Formula  Case  Theory  Remark  Harmonic vibrational frequency [cm⁻¹]  Vibrational wavenumber in the harmonic approximation with hydrogen exchanged for deuterium [cm⁻¹]
α-cristobalite SiO2(101) surface with 4.9 single silanol groups per nm²  band of the Ru-C stretch of C bonded to O and Ru (one mode per cell) at the reacting site after the step O-Ru(C5H5)(CO)2* + H2O → O-Ru(OH)(CO)2* + CpH (earlier: RuCpEt(CO)2 binds at O-H and loses Et as C2H6), slab model with a cell area of 1.6 nm²  r2SCAN+rVV10  such values missed their lab check in r2SCAN+rVV10; the product may have lower forms  578  574